At the HSE06 level, SiGe3O8 (P2) (remark: doubtful: it includes the strain energy of another functional's geometry) shows an energy of mixing from GeO2 and SiO2 in the Pbcn structure of 12.36 meV/atom.
At the PBEsol level, SiGeO4 (Pnc2) shows an energy of mixing from GeO2 and SiO2 in the Pbcn structure of 19.42 meV/atom.